Computed values

compound & symmetry & system & functional & result \\
\hline
cubic SnZnRh & F$\bar{4}$3m, cubic & (110) slab, 4.3 Å thick film & PBEsol & calculated band gap 0.00 eV \\
cubic BaFeO3 & Pm-3m & Mn substituting for Fe, 1 in 7 & r²SCAN & mean distance from the doped site to its 6 nearest neighbours 1.973 Å \\
hexagonal Nb$_3$S$_4$ & P6$_3$/m, hexagonal & point defect La$_{Nb}$, doped with 8.33% lanthanum & r²SCAN & lattice constant a 9.714 Å; lattice constant c 3.451 Å; change in volume per atom 6.584 % \\
AgGaTe2 & P21/c & (010) surface, 8.2 Å film & r²SCAN & ionization energy 5.38 eV \\